We ran r2SCAN meta-GGA on Li₂VHO₂ (space group P3̄m1, trigonal) and found that its bulk modulus is 89 GPa.
We ran r2SCAN meta-GGA on Ti3TaS6 (space group R-3) and found that its bulk modulus is 92 GPa.
We ran r²SCAN+rVV10 on Na₃Li₂CaNbNiAs₄ (space group P1, triclinic) and found that its bulk modulus is 49 GPa.
When SnIrTe (space group P213) is calculated with r²SCAN+rVV10, the bulk modulus is 128 GPa.
When AgGaSnSiP₄ (space group I4̄, tetragonal) is calculated with r2SCAN meta-GGA, the bulk modulus is 83 GPa.
We ran DFT (PBEsol) on MnCoP₈ (space group C2/c, monoclinic) and found that its bulk modulus is 150 GPa.
When RhTa₁₃O₃₄ (space group P1, triclinic) is calculated with r²SCAN+rVV10, the bulk modulus is 164 GPa.
We ran r²SCAN+D4 on Zr₂AsTe₂ (space group R3̄m, rhombohedral) and found that its bulk modulus is 39 GPa.
We ran r²SCAN+rVV10 on Cs₂MgGeTe₄ (space group I4̄2m, tetragonal) and found that its bulk modulus is 19 GPa.